First-principles data

Within DFT-r2SCAN, the (132) surface of TiTaFeCoAs2 (Pmm2) (no spin) (remark: may be polar) is found to have a surface energy γ of 2.31 J m-2. Within DFT-r2SCAN, the (101) surface plane of Sr4HfTi3O12 (I4_1/a) is found to have a surface energy γ of 1.54 J m-2. Within DFT-r2SCAN, Eu2B2O5 (P21/c) is found to have a crystal density of 5.56 g/cm^3, an energy relative to competing phases of 44 meV per atom and an E_coh of 6.39 eV/atom. Ru5Os3PdPt (R-3m) was studied in HSE06+D3, where its E_form equals -0.01 eV/atom. Within r2SCAN+rVV10, cesium auride (CsAu) (Fm-3m) is found to have an E_form of -0.21 eV/atom. Within DFT-r2SCAN, CsNa2Th4Mg6P6N4F (I4/mmm) is found to have an E_form of -1.41 eV/atom. The (10-17) surface of Ba6Ca2As2Te5 (R-3m) was studied in r2SCAN+rVV10, where its surface energy γ equals 0.59 J m-2. The (20-21) surface of Lu2RuAl3 (P63/mmc) was studied in DFT-r2SCAN, where its surface energy γ equals 1.71 J m-2. The (10-12) surface plane of Lu2Re3Al (P6_3/mmc) was studied in DFT-r2SCAN, where its WF equals 3.70 eV. Within r2SCAN+rVV10, K7Sc8SbSe18 (C2/m) is found to have a V/N of 27.0 Å³/atom. Within DFT-r2SCAN, the (11-24) surface plane of calcium oxide (CaO) (P6_3/mmc) is found to have a surface energy γ of 1.33 J m-2. When CaO (Fm-3m) is measured, the mean surface energy is 1.31 J/m² (298 K, surface enthalpy). Nb2BS2 (R-3m) was studied in r2SCAN+rVV10, where its total magnetic moment per atom equals 0.00 μB per atom. Cu16Ta3Nb12WO48 (Cm) was studied in DFT-r2SCAN (remark: the magnetic order is undecided), where its largest local moment equals 0.28 Bohr magnetons and its magnetization equals 0.01 T. m-lanthanum niobate was studied in r2SCAN, of the electrons alone, at long wavelengths, where its birefringence δ equals 0.092 and its refractive index n equals 2.100. Measurements on LaNbO4 (C2/c) find a refractive index of 2.105 (at 589 nm, middle principal value). Within DD-r2SCANH with spin-orbit coupling, barium hexafluorostannate (BaSnF6) (R-3) is found to have a lowest direct band-to-band transition energy minus band gap in DD-r2SCANH of 0.02 eV. Within DFT-r2SCAN, Sc2ZrW2ReOs2 (R-3m) is found to have a total magnetic moment per atom of 0.00 μB per atom. Within r2SCAN with the RPA's correction, a neutral nitrogen vacancy in La2WMoN6 (R3) is found to have a N vacancy formation energy with RPA correction of 1.24 eV. Within r2SCAN+rVV10, Rb2Ge2SiO7 (P21) is found to have a rigidity modulus of 34 GPa and a Young's modulus E of 86 GPa. Yb6Ga2As2Se5 (R-3m) was studied in r2SCAN+rVV10, where its rigidity modulus equals 44 GPa and its Young's modulus E equals 105 GPa. CuCd2MnS4 (I-42m) was studied in DFT-r2SCAN, where its total magnetic moment per atom equals 0.50 μB per atom. Within DFT-r2SCAN, the (201) surface plane of ScTi3N4 (Cmmm) is found to have a r2SCAN-calculated energy of nondissociative adsorption of H2O of -0.70 eV. Within r2SCAN+rVV10, the (102) surface plane of K16Hg5Te8 (P4/mmm) is found to have a surface energy γ of 0.31 J m-2. magnesium nitrate (Mg(NO3)2) (Pa-3) was studied in DFT-PBEsol, where its rigidity modulus equals 13 GPa and its Young's modulus E equals 36 GPa. The (10-3) surface plane of Si9O2N6 (P2_1) was studied in DFT-r2SCAN, where its ionisation energy equals 5.08 eV. Within DFT-HSE06, gallium antimonide (GaSb) is found to have a V/N of 28.9 Å³/atom. Within r2SCANh, Lu4Ta12O35S (P1) is found to have a computed band gap of 3.28 eV. Within r2SCAN+D4, germanium dibromide (GeBr2) (P-3m1) is found to have a rigidity modulus of 9 GPa and a Young's modulus E of 23 GPa. Within DFT-r2SCAN, Mo5Os4Ir15 (C2/m) is found to have a rigidity modulus of 218 GPa and a Young's modulus E of 548 GPa. Within DFT-r2SCAN, NaInGeO4 (Pnma) is found to have an incompressibility of 109 GPa. Within DFT-r2SCAN, Ti16O31 (C2/m) is found to have a V/N of 11.9 Å³/atom. Cu(BF4)F2 (C2/m) was studied in r2SCAN+rVV10, where its E_form equals -2.33 eV/atom. AuVO4 (P2_1/m) was studied in r2SCAN+rVV10, where its E_form equals -1.45 eV/atom.